Calculated properties

LAK on r2SCAN geometries run on InGaZnO4 with an amorphous structure, Ga atom (neighbours O at 1.82, 1.85, 1.86 and 1.92 Å; nearest metal Zn at 2.86 Å; 4.12 Å from the defect) at an O vacancy (charge +1; the missing O was bonded to 2 In and 1 Ga; nearest metals In at 1.7 Å, Ga at 1.9 Å, In at 2.3 Å, Ga at 3.7 Å and Ga at 3.7 Å) (remark: not checked against measurements; a learned potential made the glass; the isotropic part lacks core polarization; this form is never the stable one in HSE06) finished: isotropic average Tr(A)/3 of the ⁶⁹Ga hyperfine tensor = 56.6 MHz, smallest-magnitude principal value of the ⁶⁹Ga hyperfine tensor = 53.5 MHz, intermediate-magnitude ⁶⁹Ga A-tensor principal component = 53.8 MHz, ⁶⁹Ga hyperfine tensor eigenvalue of greatest magnitude = 62.6 MHz
RPBE//rev-vdW-DF2 run on N2H4* + F* → NH2NH* + HF* on Mo(110) predosed to 7.1 F per nm², 1.12 nm² cell (remark: not checked against measurements; the layer rearranges into a higher form than its reference, and a lower one may exist; an adsorbed state may be short-lived) finished: reaction energy at infinite separation of the adsorbed species = 0.47 eV